Computed values

[DFT (r2SCAN)] SrScAg2 [P4/mmm], In substituting for Ag, 1 in 16: a-axis lattice constant = 3.608 Å, length of lattice vector c = 7.502 Å, ⟨dNN⟩ (dopant site, 5-fold coordination) = 3.046 Å, volume change per atom = 0.921 %